DFT results

Ge₃Si₇C₂ (#8), V_Si (q = 0) center (site 4 of 7), 36-atom simulation cell by hybrid DFT (HSE06) => N(E) within ~0.4 eV of EF 0.141 states/eV per atom
Mg₂ZnS₂Se (#36) by HISS => effective mass of electrons 0.23 m_e